DFT results

CsRbSr2As2 (P4mm) by HSE → calculated band gap 1.50 eV
RbPaCl6 (R-3m) by HSE → calculated band gap 3.93 eV
Cu2InCrO4 (P-3m1, no. 164) by HSE → calculated band gap 2.14 eV
Sm3BiO3 (C2/m, no. 12) by HSE (remark: 4f levels left out) → calculated band gap 0.77 eV